First-principles data

Crystal & Space group & Method & Remark & Highest-frequency Γ mode without LO–TO splitting [1/cm] \\
\hline
Zr$_2$CoAs$_2$ (zirconium cobalt arsenide) & P6$_3$/mmc & DFT (PBEsol) & without LO-TO splitting & 317 \\
intermetallic TiRuPtAl & I$\bar{4}$m2 & HSE06 hybrid DFT & without LO-TO splitting & 335 \\
RbKNaP (rubidium potassium sodium phosphide) & P6$_3$mc & PET-MAD-S 1.6 (machine-learned potential) & without LO-TO splitting & 181 \\
intermetallic WPd$_3$ & P4/mmm & MACE-MPA-0 (machine-learned potential) & without LO-TO splitting & 196 \\
RbNbP$_2$O$_8$ & C2/m & PET-OMAD-S (machine-learned potential) & without LO-TO splitting & 1243 \\
Li3AgCl4 & R3m & PET-MAD-S 1.6+D3(BJ) (machine-learned potential) & without LO-TO splitting & 438 \\
Au4In3Sb & Cmmm & PET-OMat-S (machine-learned potential) & without LO-TO splitting & 130 \\
intermetallic CaGa$_2$Bi$_2$ & P6$_3$/mmc & DFT (PBEsol) & without LO-TO splitting & 240 \\